DFT results

the reaction Al(N(CH3)2)3* + RuCl4* → Al(N(CH3)2)3Cl* + RuCl3* on Al/Ru-terminated RuAl(110) by r2SCAN+rVV10//rev-vdW-DF2 (remark: the same calculation in rev-vdW-DF2 missed its lab check; the slab's lower magnetic state isn't used; further bonds break past the saddle) → E_a relative to separately adsorbed reactants 1.21 eV